Computed values

[r2SCAN+rVV10] Mn₂TeSe₃ (space group P3̄m1): average volume of manganese atoms by Bader partitioning = 10.8 Å³, average volume of tellurium atoms by Bader partitioning = 31.3 Å³, average volume of selenium atoms by Bader partitioning = 26.7 Å³
[DFT-r2SCAN] Rh₂CuGe (space group P4/mmm): mean interband ε″ (800–2500 nm) = 29
[r2SCAN+rVV10] MnRhSe2 (space group Pmm2): 3d orbital population per Mn atom (occupied states) = 5.5, band center ε_3d − EF of occupied Mn states = -2.86 eV, 4d orbital population per Rh atom (occupied states) = 8.2, band center ε_4d − EF of occupied Rh states = -2.80 eV, 4p orbital population per Se atom (occupied states) = 4.4, band center ε_4p − EF of occupied Se states = -4.03 eV
[DFT-r2SCAN] ScZrCu (space group I4mm): ⟨q_Bader⟩(Sc) = 1.25 e, ⟨q_Bader⟩(Zr) = 0.15 e, ⟨q_Bader⟩(Cu) = -1.40 e
[DFT-r2SCAN] Mg₄SnSi (space group R3̄m): electron DOS mass mde = 0.81 m0, conduction band effective density of states Nc at room temperature = 1.8e+19 per cm³, ΔE to next CB = 0.08 eV, hole effective mass mh* = 0.31 m0, density of states effective mass of holes = 0.85 m0, 300 K effective density of valence-band states NV = 2e+19 per cm³
[r2SCAN+rVV10] Ag₂ZnBr₄ (space group I4̄2m): principal EFG component Vzz at the Br site = 16.4 ×10²¹ V/m², EFG asymmetry parameter η at the Br site = 0.72, magnitude of CQ(Br) = 123 MHz, highest zero-field quadrupole resonance frequency of the Br nuclei = 66.5 MHz
[DFT-HSE06] C₂₄H₄₆Cl₂P₂Pt (space group P1̄): calculated minimum direct energy gap = 4.57 eV, calculated E_gap with SO coupling = 4.41 eV, calculated minimum direct band gap with spin-orbit coupling = 4.41 eV
[DFT-r2SCAN] La₄CuGe₃ (space group Pmm2): N(EF) = 0.53 per eV per atom
[DFT-r2SCAN] U₂Ir₂Sn (space group P4/mbm): net spin moment = 0.00 Bohr magnetons per atom
[r2SCAN+U] Mg9V10O24 (space group P-1): 3d orbital population per V atom (occupied states) = 3.1, V 3d-band center vs. VBM (occupied states) = -2.94 eV, 2p orbital population per O atom (occupied states) = 5.2, O 2p-band center vs. VBM (occupied states) = -4.75 eV
[DFT-r2SCAN] Ni₂IrZnB (space group P4/mmm): unscreened intraband plasma energy = 1.65 eV, first (lowest) plasmon energy = 16.69 eV, plasmonic figure of merit −ε′/ε″ at 633 nm = 0.22, absorptance averaged over the solar spectrum in the opaque limit = 41 %, fraction of daylight transmitted by a 10-nm-thick film = 25 %, hyperbolic bandwidth = 0.00 eV
[r2SCAN shifted to the HSE06 gap] Zn₂GeSiAs₄ (space group I4̄2m): refractive index in the long-wavelength limit = 3.53, electronic dielectric constant = 12.5, refractive index n (λ = 589 nm) = 3.52, zero-frequency electronic birefringence Δn(0) = 0.001, refractive-index anisotropy at 589 nm = 0.582, direct absorption onset at α = 1 μm⁻¹ = 0.61 eV
[DFT-r2SCAN] Rb3LiCu2F9 (space group P-3m1): net spin moment = 0.00 Bohr magnetons per atom
[DFT-r2SCAN] Nb₅Mn (space group P4/mmm) (remark: metallic, and in good metals electrons carry most of the heat): B/G = 5.39, longitudinal speed of sound = 4.64 km/s, transverse elastic wave velocity vt = 1.79 km/s, vm = 2.03 km/s, Debye characteristic temperature = 234 K, minimum lattice thermal conductivity = 0.69 W/(m K)
[DFT-r2SCAN] Y₃PdAu₂ (space group P4/mmm): interband ε2 at 0.5 eV = 63, interband ε2 at 0.75 eV = 29, interband ε2 at 1 eV = 21, interband ε2 at 1.25 eV = 12, interband ε2 at 1.5 eV = 6.9, interband ε2 at 2 eV = 4.2
[r2SCAN+rVV10] C12H10Br2CdN4S2 (space group C2/c): 4d orbital population per Cd atom (occupied states) = 10, Cd 4d-band center vs. VBM (occupied states) = -7.42 eV, 2p orbital population per C atom (occupied states) = 2.5, C 2p-band center vs. VBM (occupied states) = -5.46 eV, 2p orbital population per N atom (occupied states) = 3.3, N 2p-band center vs. VBM (occupied states) = -4.61 eV
[r2SCAN shifted to the HSE06 gap] LiCm2RuO6 (space group P21/c): calculated absorption threshold measured from the band-gap energy = 0.12 eV, direct absorption onset at α = 10 μm⁻¹ = 2.58 eV, optical absorption coefficient for vertical transitions at a wavelength of 589 nm = 0.00 per μm, η_max of an ideal 0.5 μm thick solar cell (direct transitions only) = 13.4 %
[DFT-r2SCAN] LaPt₂Al₃ (space group C2/m): ΔHf = -1.10 eV atom⁻¹
[DFT-r2SCAN] L21 GdCu₂In: shortest Cu–In distance = 2.87 Å, shortest Gd–Cu distance = 2.87 Å
[DFT-r2SCAN] CaHf₅N₆ (space group C2/m): average volume of calcium atoms by Bader partitioning = 10.1 Å³, average volume of hafnium atoms by Bader partitioning = 11.2 Å³, average volume of nitrogen atoms by Bader partitioning = 12.7 Å³
[r2SCAN+rVV10] C₁₈H₁₃Br₃N₂O (space group P1̄): principal EFG component Vzz at the O site = -14.5 ×10²¹ V/m², EFG asymmetry parameter η at the O site = 0.20, magnitude of CQ(O) = 9.00 MHz, highest zero-field quadrupole resonance frequency of the O nuclei = 2.68 MHz
[DFT-r2SCAN] Rh₅CuIn₆ (space group P2/m): hyperbolic bandwidth = 0.00 eV, mean interband ε″ (800–2500 nm) = 26
[r2SCAN+U] NaAgPuCl6 (space group P-31c): principal EFG component Vzz at the Na site = 0.162 ×10²¹ V/m², EFG asymmetry parameter η at the Na site = 0.52, magnitude of CQ(Na) = 0.407 MHz, highest zero-field quadrupole resonance frequency of the Na nuclei = 0.212 MHz, principal EFG component Vzz at the Ag site = 0.23 ×10²¹ V/m², EFG asymmetry parameter η at the Ag site = 0.62
[DFT-r2SCAN] Sc₆SiTe₃Se₂ (space group C2/m): mean interband ε″ (800–2500 nm) = 11